{"formula": "PbGe8C7", "sg": "P3m1", "xc": "rev-vdW-DF2", "enthalpy of formation [eV per atom]": 0.79}
{"formula": "Al3As2Se", "sg": "P-3m1", "xc": "PBEsol", "enthalpy of formation [eV per atom]": -0.38}
{"formula": "GaAlNAs", "sg": "P3m1", "xc": "PBEsol", "enthalpy of formation [eV per atom]": -0.26}
{"formula": "PbHfS3", "sg": "Pm-3m", "xc": "RPA@r2SCAN", "enthalpy of formation [eV per atom]": -1.15}
{"formula": "WMo2TiSe8", "sg": "P3m1", "xc": "rVV10", "enthalpy of formation [eV per atom]": -0.64}
{"formula": "hexagonal Ni2Si", "xc": "PBEsol", "enthalpy of formation [eV per atom]": -0.59, "experiment": "Ni2Si (anti-PbCl2 type, low-temperature form, Pnma): formation enthalpy -132 kJ/mol (298 K)"}
{"formula": "TaTi2S2Se4", "sg": "Cm", "xc": "r2SCAN+D3(BJ)", "enthalpy of formation [eV per atom]": -1.29}
{"formula": "Cs2MoI6", "sg": "P-3m1", "xc": "PBEsol", "enthalpy of formation [eV per atom]": -1.00}